Computed values

When Cu6MnTaSe8 in F-43m is calculated with r²SCAN, the minimum Mn–Se interatomic distance is 2.35 Å, the minimum Cu–Se interatomic distance is 2.40 Å and the minimum Ta–Se interatomic distance is 2.44 Å.

When SnCoK2O4 in I-4 is calculated with r2SCAN+U, the minimum Sn–O interatomic distance is 1.97 Å, the minimum Co–O interatomic distance is 1.98 Å and the minimum K–O interatomic distance is 2.65 Å.

When Ir2Sc4Si in R-3m is calculated with r²SCAN, the minimum Sc–Ir interatomic distance is 2.71 Å and the minimum Sc–Si interatomic distance is 2.83 Å.

When ordered ZrAs0.5P0.5 in P63/mmc is calculated with r²SCAN, the minimum Zr–P interatomic distance is 2.60 Å and the minimum Zr–As interatomic distance is 2.79 Å.

We ran r²SCAN on Ru3UCs2O12 in R-3m and found that its minimum Ru–O interatomic distance is 1.89 Å, its minimum U–O interatomic distance is 2.07 Å and its minimum Cs–O interatomic distance is 3.21 Å.

We ran r²SCAN on Zn5AgTi4 in P4/mmm and found that its minimum Ti–Zn interatomic distance is 2.77 Å and its minimum Ag–Zn interatomic distance is 2.78 Å.

When AuHfF6 in I4/mmm is calculated with r²SCAN, the minimum Hf–F interatomic distance is 1.98 Å and the minimum Au–F interatomic distance is 2.08 Å.

When LiCuIn2Se4 in I-4 is calculated with r2SCAN+rVV10, the minimum Cu–Se interatomic distance is 2.42 Å, the minimum Li–Se interatomic distance is 2.51 Å and the minimum In–Se interatomic distance is 2.60 Å.

We ran r²SCAN on AgPt2Si4 in R-3m and found that its minimum Pt–Si interatomic distance is 2.43 Å and its minimum Pt–Ag interatomic distance is 2.70 Å.

When GaFr3O3 in C2/m is calculated with r2SCAN+rVV10, the minimum Ga–O interatomic distance is 1.85 Å and the minimum Fr–O interatomic distance is 2.94 Å.

We ran r²SCAN on TaTiHf2N in P4/mmm and found that its minimum Ti–N interatomic distance is 2.05 Å, its minimum Hf–N interatomic distance is 2.24 Å and its minimum Hf–Ta interatomic distance is 3.04 Å.

We ran r²SCAN on NbTiBiO6 in P-31c and found that its minimum Ti–O interatomic distance is 1.96 Å, its minimum Nb–O interatomic distance is 1.99 Å and its minimum Bi–O interatomic distance is 2.38 Å.

When AuLa3Te2 in C2/m is calculated with r2SCAN+rVV10, the minimum La–Au interatomic distance is 3.09 Å and the minimum La–Te interatomic distance is 3.20 Å.

When Bi2RhLa5 in Pnma is calculated with r2SCAN+rVV10, the minimum La–Rh interatomic distance is 2.83 Å and the minimum La–Bi interatomic distance is 3.34 Å.

When Fe2Y2Si2B in C2/m is calculated with r²SCAN, the minimum Fe–B interatomic distance is 1.87 Å, the minimum Fe–Si interatomic distance is 2.28 Å and the minimum Y–B interatomic distance is 2.63 Å.

We ran r²SCAN on SrTe2O5 in P21/c and found that its minimum Te–O interatomic distance is 1.85 Å and its minimum Sr–O interatomic distance is 2.47 Å.

When Zn3NiBa3 in C2/m is calculated with r²SCAN, the minimum Ni–Zn interatomic distance is 2.49 Å, the distance between nearest zinc atoms is 2.89 Å and the minimum Ba–Zn interatomic distance is 3.23 Å.

We ran r²SCAN on Zn16NiSc2 in R3m and found that its distance between nearest zinc atoms is 2.48 Å, its minimum Ni–Zn interatomic distance is 2.52 Å, its minimum Sc–Ni interatomic distance is 2.91 Å and its minimum Sc–Zn interatomic distance is 3.03 Å.

When BaAuGe in P-6m2 is calculated with r²SCAN, the minimum Au–Ge interatomic distance is 2.58 Å and the minimum Ba–Au interatomic distance is 3.56 Å.

We ran r²SCAN on CuCo2Ge2 in Pmma and found that its minimum Co–Ge interatomic distance is 2.36 Å and its distance between nearest copper atoms is 2.48 Å.

When Ti2HfLi6N6 in P-3 is calculated with r²SCAN, the minimum Li–N interatomic distance is 1.97 Å, the minimum Ti–N interatomic distance is 1.98 Å and the minimum Hf–N interatomic distance is 2.19 Å.

We ran r2SCAN+rVV10 on Np3URb3S8 in R-3m and found that its minimum U–S interatomic distance is 2.74 Å, its minimum Np–S interatomic distance is 2.81 Å and its minimum Rb–S interatomic distance is 3.34 Å.

When Zr2Fe2Ge2C in C2/m is calculated with r²SCAN, the minimum Fe–C interatomic distance is 1.86 Å, the minimum Fe–Ge interatomic distance is 2.38 Å and the minimum Zr–C interatomic distance is 2.42 Å.

When HfS in I41md is calculated with r²SCAN, the minimum Hf–S interatomic distance is 2.60 Å.